Computed values

compound, case, functional, remark, "log10 of the net rate per site in s⁻¹ at 150 °C, ignoring competing reactions", "log10 of the net rate per site in s⁻¹ at 250 °C, ignoring competing reactions", "log10 of the net rate per site in s⁻¹ at 350 °C, ignoring competing reactions"
amorphous HfO2 film surface with an areal OH density of 6.7/nm², "reaction O-H* + Hf(NMe2)4 → O-Hf(NMe2)3* + HNMe2 (Hf(NMe2)4 = tetrakis(dimethylamido)hafnium) at a full inhibitor layer of (dimethylamino)dimethyl(3,3,3-trifluoropropyl)silane (bound by SiMe2(C2H4CF3)(NMe2) + H* → SiC5H10F3* + C2H7N; 1.7 per nm²), less one molecule per cell,, 1.19 nm² cell, gas at 10 Pa", transition-state theory on r²SCAN+rVV10, "not checked against measurements; from a constrained structure, not a true saddle; one patch of a glass that a learned potential made; the true top may be higher; with estimated vibrations", 4.1, 3.6, 2.0